Formula  Symmetry  Case  Functional  Remark  Result
Mo6TlSe8 (molybdenum thallium selenide)  R-3  -  DFT (PBE)  -  near-Fermi-level density of states (DOS, window half-width ≈ 0.4 eV) 0.492 states/eV per atom
FeCuMn4O8  F-43m  -  DFT (PBE)  not the ground state  near-Fermi-level density of states (DOS, window half-width ≈ 0.4 eV) 0.572 states/eV per atom; spin polarisation of the electronic states near the Fermi level -91.44 %; highest spin moment of any atom 3.441 μ_B
La2NiTi3O10 (lanthanum nickel titanium oxide)  I-4m2  +3% (110) biaxial strain  DFT (PBE)  -  near-Fermi-level density of states (DOS, window half-width ≈ 0.4 eV) 0.177 states/eV per atom
Ru-Cu-Al compound RuCuAl2  Cmmm  in the CoCuAl2 lattice  DFT (PBE)  -  near-Fermi-level density of states (DOS, window half-width ≈ 0.4 eV) 0.503 states/eV per atom
ordered Sn0.25Si0.25Ge0.5  Pm  +1.5% (100) biaxial strain  DFT (r2SCAN)  -  near-Fermi-level density of states (DOS, window half-width ≈ 0.4 eV) 0.048 states/eV per atom; strain-induced change in total energy 4.489 meV/atom; mean in-plane stress (negative in compression) 2.056 GPa
Ta2WMoSe8  P3m1  +1.5% uniaxial strain along [11-20], other dimensions held  PBE+D3(BJ)  -  near-Fermi-level density of states (DOS, window half-width ≈ 0.4 eV) 0.351 states/eV per atom; strain-induced change in total energy 2.217 meV/atom; uniaxial stress (tension positive) 2.451 GPa
Mo4InSe8 (molybdenum indium selenide)  F-43m  -  DFT (PBEsol)  doubtful  near-Fermi-level density of states (DOS, window half-width ≈ 0.4 eV) 0.384 states/eV per atom; spin polarisation of the electronic states near the Fermi level -20.61 %
Al3B3N4P2  Amm2  -  DFT (LDA)  doubtful: the average over energy may be far from the value at the Fermi level itself, and can even change the other way  near-Fermi-level density of states (DOS, window half-width ≈ 0.4 eV) 0.108 states/eV per atom
AuInGa4Se8 (gold indium gallium selenide)  F-43m  in the AuInCr4Se8 lattice  DFT (PBEsol)  -  near-Fermi-level density of states (DOS, window half-width ≈ 0.4 eV) 0.064 states/eV per atom
Nb3WO8  Immm  -1% uniaxial strain along [010]  DFT (PBEsol)  -  near-Fermi-level density of states (DOS, window half-width ≈ 0.4 eV) 0.462 states/eV per atom; strain-induced change in total energy 2.001 meV/atom; uniaxial stress (tension positive) -5.301 GPa
molybdenum hemicarbide  Pbcn  -  DFT (r2SCAN)  -  near-Fermi-level density of states (DOS, window half-width ≈ 0.4 eV) 0.550 states/eV per atom
ordered Ta0.5Nb0.5N  Cm  +2.4% [001] uniaxial strain, lateral dimensions fixed  DFT (PBEsol)  -  near-Fermi-level density of states (DOS, window half-width ≈ 0.4 eV) 0.137 states/eV per atom; strain-induced change in total energy 10.61 meV/atom; uniaxial stress (tension positive) 12.26 GPa